Simulation summary

Q: What does SCAN give for ordered Hf₀.₅Zr₀.₅N [P-6m2, hexagonal] (remark: doubtful)?
A: The mean Fermi speed is 4.918 10⁵ m/s.

Task: estimate the LDA result for Al (remark: doubtful).
Answer: mean Fermi speed 14.24 10⁵ m/s

Q: What does r2SCAN give for TiS [P-6m2] (+2% uniaxial strain along [0001])?
A: The mean Fermi speed is 2.328 10⁵ m/s, the total energy per atom referenced to zero strain is 5.315 meV per atom and the stress along the uniaxial loading direction (positive for tension) is 5.843 GPa.

Task: estimate the PBE result for GeZrN₂ [P-6m2, hexagonal].
Answer: mean Fermi speed 2.526 10⁵ m/s